Computed values

crystal  system  method  remark  energy relative to the wurtzite phase [meV per formula unit]
beryllium-doped ZnO, hexagonal BN-like polymorph with planarity enforced, 50% cation-site doping  zero pressure, one Zn24Be24O48 SQS  r2SCAN meta-GGA  not checked against measurements  214.4
zinc blende AlN co-doped with 16.7% B and 16.7% Y on the cation sites  zero pressure, one Al32B8Y8N48 SQS  DFT-LDA  not checked against measurements  52.7
rock salt Al0.75Sc0.25N with Zn on 8.33% of the cation sites and O on 8.33% of the anion sites  stress-free, one quasi-random Al32Sc12Zn4N44O4 cell  DFT (PBEsol)  the same calculation in r2SCAN+rVV10 missed its lab check  106.5
zb-AlN:Y with Y on 8.33% of cation sites  zero pressure, one Al44Y4N48 SQS  DFT (PBEsol)  not checked against measurements  56.8
Gd-substituted AlN in the rocksalt structure (Gd cation-site fraction 8.33%)  zero pressure, one Al44Gd4N48 SQS  DFT-LDA  the same calculation in r2SCAN+rVV10 missed its lab check  267.4
zb-AlN:Sc with Sc on 25% of cation sites  zero pressure, one Al36Sc12N48 SQS  HSE06 on r2SCAN+rVV10 geometries  not checked against measurements  35.5
zinc blende AlN with Yb on 4.17% of the cation sites  stress-free, one quasi-random Al46Yb2N48 cell  DFT-LDA  not checked against measurements  51.6
Sc-substituted GaN in the rocksalt structure (Sc cation-site fraction 58.3%)  zero pressure, one Sc28Ga20N48 SQS  DFT (PBEsol)  the same calculation in r2SCAN+rVV10 missed its lab check  20.1
AlN with dual cation substitution by Ca (4.17%) and Ti (4.17%) in the layered-hexagonal (h-BN-type) phase, layers held planar  zero pressure, one Al44Ca2Ti2N48 SQS  r2SCAN meta-GGA  not checked against measurements  205.4
zincblende Ga0.75Sc0.25N doped with O on 12.5% of anion sites and compensated by vacancies on 4.17% of cation sites  zero pressure, one Ga34Sc12N42O6 SQS  DFT (PBEsol)  not checked against measurements  47.3
layered hexagonal Al0.67Sc0.33N (layers constrained to be planar) co-doped with 2.08% Be on the cation sublattice and 2.08% O on the anion sublattice  zero pressure, one Al31Sc16BeN47O SQS  DFT (PBEsol)  not checked against measurements  48.0
AlN with dual cation substitution by Mg (8.33%) and Zr (8.33%) in the layered-hexagonal (h-BN-type) phase, layers held planar  zero pressure, one Al40Mg4Zr4N48 SQS  r2SCAN+rVV10  not checked against measurements  149.8
Sc-substituted GaN in the rocksalt structure (Sc cation-site fraction 66.7%)  zero pressure, one Sc32Ga16N48 SQS  HSE06 on r2SCAN+rVV10 geometries  the same calculation in r2SCAN+rVV10 missed its lab check  5.3
(Mg, Hf)-codoped GaN in the rocksalt structure (25% and 25% of cation sites, respectively)  zero pressure, one Ga24Mg12Hf12N48 SQS  r2SCAN meta-GGA  the same calculation in r2SCAN+rVV10 missed its lab check  234.1
zinc-blende Al0.67Sc0.33N co-doped with 8.33% Be on the cation sublattice and 8.33% O on the anion sublattice  zero pressure, one Al28Sc16Be4N44O4 SQS  r2SCAN meta-GGA  not checked against measurements  106.9
zinc blende Al0.67Sc0.33N with Lu on 12.5% of the cation sites  stress-free, one quasi-random Al26Sc16Lu6N48 cell  r2SCAN meta-GGA  not checked against measurements  143.0